First-principles data

Within r2SCAN meta-GGA, OsBi2 (Pnnm) is found to have a density of 13.86 g/cm3, a mean nearest-neighbour distance of 2.737 Å, an a of 6.216 Å, a unit-cell parameter b of 6.983 Å, a unit-cell edge length c of 3.357 Å and an average of the 4 shortest interatomic distances from the Bi site of 2.835 Å.
MoIr2Cu intermetallic (P4/mmm, no. 123) was studied in r2SCAN meta-GGA, where its density equals 16.25 g/cm3, its mean nearest-neighbour distance equals 2.651 Å, its a equals 2.776 Å, its unit-cell edge length c equals 7.214 Å and its average of the 12 shortest interatomic distances from the Mo site equals 2.722 Å.
Measurements on InP (F-43m) find a density of 4.79 g/cm³ (theoretical density). rock-salt indium(III) phosphide (Fm-3m, no. 225) was studied in r2SCAN meta-GGA, where its density equals 5.838 g/cm3, its mean nearest-neighbour distance equals 2.747 Å, its a equals 5.495 Å and its average of the 6 shortest interatomic distances from the In site equals 2.747 Å.
the strontium lead oxide Sr3PbO4 (Amm2, no. 38) was studied in r2SCAN+rVV10, where its density equals 6.455 g/cm3, its mean nearest-neighbour distance equals 2.452 Å, its a equals 5.121 Å, its unit-cell parameter b equals 7.378 Å, its unit-cell edge length c equals 7.274 Å and its average distance from Pb to its 4 nearest neighbors equals 2.417 Å.
As measured, unstrained ZnTe (F-43m) has a density of 5.54 g/cm³ (286 K). Within r2SCAN meta-GGA, zinc-blende ZnTe (+2.4% [110] uniaxial strain) is found to have a density of 5.554 g/cm3, a mean nearest-neighbour distance of 2.648 Å, a smallest first-neighbour distance of tellurium of 2.648 Å, a longest Te–neighbour distance in the first coordination sphere of 2.665 Å and an average transverse strain of -0.652 %.
CaAgSeBr (R-3m, no. 166) was studied in HSE06+D3, where its density equals 4.745 g/cm3, its mean nearest-neighbour distance equals 2.820 Å, its a equals 4.306 Å, its unit-cell edge length c equals 40.12 Å and its average of the 3 shortest interatomic distances from the Br site equals 2.910 Å.
NaCd2InSe2S2 (Fmm2, no. 42) was studied in r2SCAN meta-GGA, where its density equals 4.380 g/cm3, its mean nearest-neighbour distance equals 2.557 Å, its a equals 8.673 Å, its unit-cell parameter b equals 8.858 Å, its unit-cell edge length c equals 11.54 Å and its average distance from S to its 4 nearest neighbors equals 2.581 Å.
Within r2SCAN meta-GGA, Nb3WMo6 (Amm2) is found to have a density of 10.59 g/cm3, a mean nearest-neighbour distance of 2.740 Å, an a of 4.513 Å, a unit-cell parameter b of 4.510 Å, a unit-cell edge length c of 16.00 Å and an average distance from W to its 8 nearest neighbors of 2.765 Å.
In6Sb3Te2Se (C2/m, no. 12) was studied in r2SCAN meta-GGA, where its density equals 6.818 g/cm3, its mean nearest-neighbour distance equals 2.977 Å, its a equals 13.51 Å, its unit-cell parameter b equals 6.116 Å, its unit-cell edge length c equals 8.601 Å and its lattice angle β of the conventional cell equals 107.9 deg.
Within r2SCAN meta-GGA, Sc6Zn2CO (Fm-3m, no. 225) is found to have a density of 4.121 g/cm3, a mean nearest-neighbour distance of 2.386 Å, an a of 8.839 Å, an average distance from O to its 6 nearest neighbors of 2.221 Å and an average distance from C to its 6 nearest neighbors of 2.199 Å.
Within HSE06 hybrid DFT, barium aluminum niobate (P4/mmm, no. 123) is found to have a density of 6.388 g/cm3, a mean nearest-neighbour distance of 2.124 Å, an a of 3.994 Å, a unit-cell edge length c of 7.992 Å and an average of the 11 shortest interatomic distances from the Ba site of 2.818 Å.
Sc6Ir3Ni2Pd intermetallic (Cmmm, no. 65) was studied in r2SCAN meta-GGA, where its density equals 8.979 g/cm3, its mean nearest-neighbour distance equals 2.748 Å, its a equals 4.508 Å, its unit-cell parameter b equals 13.52 Å, its unit-cell edge length c equals 6.497 Å and its average distance from Pd to its 14 nearest neighbors equals 2.972 Å.
Within r2SCAN meta-GGA, ordered W0.375Mo0.625 (P-4m2, no. 115) is found to have a density of 13.59 g/cm3, a mean nearest-neighbour distance of 2.734 Å, an a of 4.467 Å, a unit-cell edge length c of 6.313 Å and an average of the 8 shortest interatomic distances from the W site of 2.735 Å.
Sb3GaPAs3 (R3m) was studied in GGA-PBEsol, where its density equals 4.733 g/cm3, its mean nearest-neighbour distance equals 2.582 Å, its a equals 3.843 Å and its average of the 4 shortest interatomic distances from the Sb site equals 2.943 Å.
Within r2SCAN meta-GGA, La2NiGa3 intermetallic (Pmm2, no. 25) is found to have a density of 6.683 g/cm3, a mean nearest-neighbour distance of 2.722 Å, an a of 4.103 Å, a unit-cell parameter b of 4.335 Å, a unit-cell edge length c of 7.624 Å and an average of the 3 shortest interatomic distances from the Ga site of 2.536 Å.
Within r2SCAN meta-GGA, AlB2As3 (Imm2, no. 44) is found to have a density of 4.585 g/cm3, a mean nearest-neighbour distance of 2.141 Å, an a of 3.559 Å, a unit-cell parameter b of 10.79 Å, a unit-cell edge length c of 5.157 Å and an average of the 4 shortest interatomic distances from the Al site of 2.409 Å.
Within HSE06 hybrid DFT, the strontium indium iron fluoride SrInFeF6 (P3m1, no. 156) is found to have a density of 4.745 g/cm3, a mean nearest-neighbour distance of 2.096 Å, an a of 5.752 Å, a unit-cell edge length c of 4.546 Å and an average of the 12 shortest interatomic distances from the Sr site of 2.862 Å.
Within r2SCAN+D3(BJ), Bi2P2Te4I3Br (Cm, no. 8) is found to have a density of 5.839 g/cm3, a mean nearest-neighbour distance of 2.807 Å, an a of 13.64 Å, a unit-cell parameter b of 8.210 Å, a unit-cell edge length c of 9.855 Å and a lattice angle β of the conventional cell of 131.6 deg.
Mn6InGaC2 (Fm-3m) (-1% uniaxial strain along [001]) was studied in r2SCAN meta-GGA, where its density equals 6.895 g/cm3, its mean nearest-neighbour distance equals 2.170 Å, its smallest first-neighbour distance of carbon equals 1.992 Å, its longest C–neighbour distance in the first coordination sphere equals 2.016 Å and its average transverse strain equals 0.200 %.
the gold gallium iodide AuGaI4 (I-4, no. 82) was studied in r2SCAN meta-GGA, where its density equals 5.395 g/cm3, its mean nearest-neighbour distance equals 2.614 Å, its a equals 6.377 Å and its unit-cell edge length c equals 11.72 Å.
Ni2HfAs2 (P-3m1) was studied in r2SCAN meta-GGA, where its density equals 9.380 g/cm3, its mean nearest-neighbour distance equals 2.388 Å, its a equals 3.933 Å, its unit-cell edge length c equals 5.890 Å and its average of the 4 shortest interatomic distances from the Ni site equals 2.317 Å.
Within GGA-PBEsol, TaIr5Al4 intermetallic (P4/mmm, no. 123) is found to have a density of 15.06 g/cm3, a mean nearest-neighbour distance of 2.590 Å, an a of 2.931 Å, a unit-cell edge length c of 16.05 Å and an average of the 12 shortest interatomic distances from the Ta site of 2.848 Å.
CoNiAl4 intermetallic (P4/mmm, no. 123) was studied in r2SCAN meta-GGA, where its density equals 4.203 g/cm3, its mean nearest-neighbour distance equals 2.429 Å, its average distance from Co to its 8 nearest neighbors equals 2.426 Å and its average distance from Ni to its 8 nearest neighbors equals 2.448 Å.
Within r2SCAN meta-GGA, HfNbN2 (P-3m1) is found to have a density of 11.18 g/cm3, a mean nearest-neighbour distance of 2.221 Å, an a of 3.056 Å, a unit-cell edge length c of 11.00 Å and an average of the 6 shortest interatomic distances from the Nb site of 2.230 Å.
Within GGA-PBEsol, the radium copper chloride RaCu2Cl6 (Immm, no. 71) is found to have a density of 4.374 g/cm3, a mean nearest-neighbour distance of 2.359 Å, an a of 5.097 Å, a unit-cell parameter b of 5.421 Å, a unit-cell edge length c of 15.55 Å and an average of the 6 shortest interatomic distances from the Cu site of 2.477 Å.
Within r2SCAN+rVV10, W2SnSe5Te (Cm) is found to have a density of 7.830 g/cm3, a mean nearest-neighbour distance of 2.582 Å, an a of 17.33 Å, a unit-cell parameter b of 3.468 Å, a unit-cell edge length c of 7.519 Å and a lattice angle β of the conventional cell of 108.8 deg.
Within r2SCAN meta-GGA, MgMnSn intermetallic (P4/nmm, no. 129) is found to have a density of 5.215 g/cm3, a mean nearest-neighbour distance of 2.816 Å, an a of 4.298 Å, a unit-cell edge length c of 6.826 Å and an average of the 9 shortest interatomic distances from the Mg site of 3.044 Å.
Within HSE06 hybrid DFT, CaB2C2 (Pnnm, no. 58) is found to have a density of 2.594 g/cm3, a mean nearest-neighbour distance of 1.779 Å, an a of 4.619 Å, a unit-cell parameter b of 8.430 Å, a unit-cell edge length c of 2.819 Å and an average of the 12 shortest interatomic distances from the Ca site of 2.651 Å.
Mo2Ru intermetallic (I4/mmm, no. 139) was studied in r2SCAN meta-GGA, where its density equals 10.67 g/cm3, its mean nearest-neighbour distance equals 2.672 Å, its a equals 3.138 Å, its unit-cell edge length c equals 9.261 Å and its average of the 14 shortest interatomic distances from the Mo site equals 2.878 Å.
CsKBiF6 (P3m1) was studied in r2SCAN meta-GGA, where its density equals 4.993 g/cm3, its mean nearest-neighbour distance equals 2.308 Å, its a equals 6.400 Å, its unit-cell edge length c equals 4.640 Å, its average distance from Cs to its 12 nearest neighbors equals 3.141 Å and its average distance from K to its 12 nearest neighbors equals 3.052 Å.
the cadmium magnesium zinc selenide Cd2Mg3ZnSe6 (P1, no. 1) was studied in GGA-PBEsol, where its density equals 4.439 g/cm3, its mean nearest-neighbour distance equals 2.523 Å, its a equals 7.260 Å, its unit-cell parameter b equals 7.260 Å, its unit-cell edge length c equals 7.264 Å and its average of the 4 shortest interatomic distances from the Se site equals 2.570 Å.
the titanium niobium ruthenium nitride TiNb2RuN4 (Pmm2, no. 25) was studied in r2SCAN meta-GGA, where its density equals 7.484 g/cm3, its mean nearest-neighbour distance equals 2.101 Å, its a equals 2.889 Å, its unit-cell parameter b equals 5.472 Å, its unit-cell edge length c equals 5.484 Å and its average of the 6 shortest interatomic distances from the Ru site equals 2.269 Å.